First-principles data

We ran DFT-r2SCAN on Ir diffusion via vacancies in HfN (Fm$\bar{3}$m) (substitutional on the Hf site, paired with V_Hf) (remark: not checked against measurements; activation energies built on it missed their lab check) and found that its migration barrier (in all three dimensions) is 2.83 eV and its top of the highest hop in which the guest moves (above the lowest guest-vacancy pair) is 0.68 eV.

We ran HSE06 on r2SCAN geometries on a Zn atom (neighbours O at 2.09, 2.11, 2.13, 2.17 and 2.40 Å; H at 1.78 Å; nearest metal Zn at 2.78 Å; 1.78 Å from the defect) at interstitial H (charge -1; as H on metal; nearest metals Zn at 1.8 Å, In at 1.9 Å, In at 2.9 Å, In at 3.3 Å and In at 3.4 Å) in amorphous In-Ga-Zn oxide (In:Ga:Zn = 10:1:1) (remark: such values missed their lab check; a learned potential made the glass; the structure isn't a minimum in HSE06; usually not the lowest form at this charge; the sign means little, as η is near 1) and found that its quadrupole coupling C_Q of ⁶⁷Zn is 9.3 MHz and its field-gradient asymmetry η is 0.93.

We ran harmonic transition-state theory on RPBE//rev-vdW-DF2 on c-[C(CH$_3$)CH(O)CHCHCH]* + O* → c-[C(CH$_3$)CH(O)CHCCH]* + OH* on Ir(100) (remark: the barrier may be too low, as DFT didn't follow the whole path) and found that its log10 of the forward rate constant in s⁻¹ (200 °C, per site at unit coverages) is 1.1, its log10 of the forward rate constant in s⁻¹ (300 °C, per site at unit coverages) is 3.1, its log10 of the forward rate constant in s⁻¹ (400 °C, per site at unit coverages) is 4.6 and its log10 of the backward rate constant in s⁻¹ (300 °C, per site at unit coverages) is 5.2.

When the reaction CH3OH* → CH2OH* + H* on Rh(111) precovered with 1.9 (MeCp) per nm² (1.57 nm² cell) is calculated with rev-vdW-DF2 (remark: not checked against measurements), the reaction energy (each species adsorbed separately) is -0.12 eV.